First-principles data

As1 Cs2 Se1 Y1 [P-6m2], uniaxial [11-20] strain of +2.4%, laterally clamped / PBEsol (remark: without LO-TO splitting) / highest zone-center phonon frequency: 211 cm⁻¹
C1 Pt1 Si1 Sn1 [R3m], pressure: 16 GPa / rev-vdW-DF2 (remark: without LO-TO splitting) / highest zone-center phonon frequency: 835 cm⁻¹
beta-LiAl [Fd-3m], -0.75% (001) biaxial strain / revPBE (remark: without LO-TO splitting) / highest zone-center phonon frequency: 387 cm⁻¹
CaPd2P2 [I4/mmm] / PET-OMat-S (machine-learned potential) (remark: without LO-TO splitting) / highest zone-center phonon frequency: 425 cm⁻¹
CsRbBr2 [P-3m1] / MACE-MPA-0 (machine-learned potential) (remark: without LO-TO splitting) / highest zone-center phonon frequency: 84 cm⁻¹
Al1 Ti1 [P-6m2], -3% (0001) biaxial strain / EAM (force field) (remark: without LO-TO splitting) / highest zone-center phonon frequency: 289 cm⁻¹
trigonal K3NaSe2O8, uniaxial [1-100] strain of +3%, laterally clamped / PBEsol (remark: without LO-TO splitting) / highest zone-center phonon frequency: 901 cm⁻¹
Hf1 S2 Se2 Zr1 [P-3m1], -2% (0001) biaxial strain / PBE+D3(BJ) (remark: without LO-TO splitting) / highest zone-center phonon frequency: 327 cm⁻¹
C1 S1 Sb2 [R3m] / PBE (remark: without LO-TO splitting) / highest zone-center phonon frequency: 472 cm⁻¹
O4 Si1 Sn1 [Cmmm] / r2SCAN+D3(BJ) (remark: without LO-TO splitting) / highest zone-center phonon frequency: 867 cm⁻¹
Fe1 Ge1 V1 [P-62m] / PET-OMat-S (machine-learned potential) (remark: without LO-TO splitting) / highest zone-center phonon frequency: 319 cm⁻¹
O2 Sn1 Sr1 [P4mm] / rev-vdW-DF2 (remark: without LO-TO splitting) / highest zone-center phonon frequency: 363 cm⁻¹